First-principles data

When MoNi₂Si₂ in No. 127 is calculated with DFT-r2SCAN, the R at λ = 450 nm is 54 %, the R at λ = 550 nm is 48 %, the R at λ = 633 nm is 43 % and the R at λ = 650 nm is 43 %.

When Zr₅Pb₃O in No. 193 is calculated with DFT-r2SCAN, the R at λ = 450 nm is 49 %, the R at λ = 550 nm is 46 %, the R at λ = 633 nm is 48 % and the R at λ = 650 nm is 48 %.

We ran DFT-r2SCAN on La₄RuPd₃ in No. 25 and found that its R at λ = 450 nm is 47 %, its R at λ = 550 nm is 52 %, its R at λ = 633 nm is 53 % and its R at λ = 650 nm is 53 %.

We ran DFT-r2SCAN on Ac2Zn6Si3 in P-62m and found that its R at λ = 450 nm is 60 %, its R at λ = 550 nm is 59 %, its R at λ = 633 nm is 57 % and its R at λ = 650 nm is 56 %.

We ran DFT-r2SCAN on LaMgCu in No. 51 and found that its R at λ = 450 nm is 55 %, its R at λ = 550 nm is 62 %, its R at λ = 633 nm is 64 % and its R at λ = 650 nm is 64 %.

We ran DFT-r2SCAN on SrMg2PtSi in I4mm and found that its R at λ = 450 nm is 56 %, its R at λ = 550 nm is 56 %, its R at λ = 633 nm is 56 % and its R at λ = 650 nm is 55 %.

We ran r²SCAN+rVV10 on Ta₂WSeS₅ in No. 8 and found that its R at λ = 450 nm is 35 %, its R at λ = 550 nm is 27 %, its R at λ = 633 nm is 24 % and its R at λ = 650 nm is 24 %.

When C36 TiCr₂ is calculated with DFT-r2SCAN, the R at λ = 450 nm is 60 %, the R at λ = 550 nm is 63 %, the R at λ = 633 nm is 65 % and the R at λ = 650 nm is 66 %.

We ran DFT-r2SCAN on Y₃Rh₂AgIn₃ in No. 189 and found that its R at λ = 450 nm is 51 %, its R at λ = 550 nm is 53 %, its R at λ = 633 nm is 52 % and its R at λ = 650 nm is 53 %.

We ran DFT-r2SCAN on WFe₃ in No. 123 and found that its R at λ = 450 nm is 53 %, its R at λ = 550 nm is 55 %, its R at λ = 633 nm is 58 % and its R at λ = 650 nm is 58 %.

We ran DFT-r2SCAN on LaNiRuP₂ in No. 119 and found that its R at λ = 450 nm is 43 %, its R at λ = 550 nm is 46 %, its R at λ = 633 nm is 49 % and its R at λ = 650 nm is 49 %.

We ran DFT-r2SCAN on VW₄Mo₄ in No. 69 and found that its R at λ = 450 nm is 57 %, its R at λ = 550 nm is 56 %, its R at λ = 633 nm is 58 % and its R at λ = 650 nm is 59 %.

When Zr₃CuO in No. 63 is calculated with DFT-r2SCAN, the R at λ = 450 nm is 50 %, the R at λ = 550 nm is 54 %, the R at λ = 633 nm is 57 % and the R at λ = 650 nm is 57 %.

When TiCoIn in No. 189 is calculated with DFT-r2SCAN, the R at λ = 450 nm is 58 %, the R at λ = 550 nm is 58 %, the R at λ = 633 nm is 58 % and the R at λ = 650 nm is 58 %.

We ran DFT-r2SCAN on Li₂TiTaIr₂Ga₂ in No. 115 and found that its R at λ = 450 nm is 57 %, its R at λ = 550 nm is 53 %, its R at λ = 633 nm is 50 % and its R at λ = 650 nm is 48 %.

We ran DFT-r2SCAN on Y₂Cu₃Ga₅ in No. 72 and found that its R at λ = 450 nm is 50 %, its R at λ = 550 nm is 51 %, its R at λ = 633 nm is 48 % and its R at λ = 650 nm is 49 %.